Calculated properties

Formula, Symmetry, System, Method, Result
InTeSe, P21/c, (100) surface, r2SCAN+rVV10, surface energy 0.17 J/m2
Sc2Sb, "P4/nmm, tetragonal", -, r2SCAN, bulk modulus 77 GPa
POBr3, "Pnma, orthorhombic", (0 1 1)-oriented surface, r2SCAN+rVV10, surface energy 0.15 J/m2
SeS7, "P-1, triclinic", -, diffusion Monte Carlo on cohesion (with LDA's fixed nodes), cohesive energy by diffusion Monte Carlo 2.81 eV per atom
Ag2HgGeSe3S, "Pmn2_1, orthorhombic", -, r2SCAN+rVV10, shear modulus 13 GPa; Young's modulus 36 GPa
CaSbO2Cl, "P2_1/m, monoclinic", -, r2SCAN+rVV10, bulk modulus 53 GPa
V3Ru4Si, R-3m, -, r2SCAN, magnetisation μ0M in r2SCAN 0.19 T
Fe5GeB2, "I4/mcm, tetragonal", -, r2SCAN, largest atomic moment 2.63 μB; magnetisation 1.65 T; size of the spin polarisation at Fermi level 44 %; lead of parallel spins over the best other order 23 meV per magnetic atom